DFT results

When KCePo2 in R-3m is calculated with r2SCAN+rVV10, the Bader partial charge averaged over K sites is 0.78 e, the Bader partial charge averaged over Ce sites is 1.65 e and the Bader partial charge averaged over Po sites is -1.22 e.